DFT results

DFT-LDA gives monoclinic Y3ScAl2N6 (C2/m) (remark: doubtful: it includes the strain energy of another functional's geometry) a mixing energy relative to Sc2AlN3 and Y2AlN3 in the C2/m structure of 44.55 meV per atom.